Ta2Ni3S8 [Pbam], Ta on Ni's site, site 4g at 0.15 0.27 0, in the growth that favours it most by r2SCAN with HSE06 band edges (remark: further charges may be stable) → formation energy with the Fermi level at midgap 0.97 eV
RbTi2Br9 [#13], tantalum at the titanium position, in equilibrium with the competing phases the host would decompose into by r2SCAN+rVV10 with HSE06 band edges → formation energy with the Fermi level at midgap -0.16 eV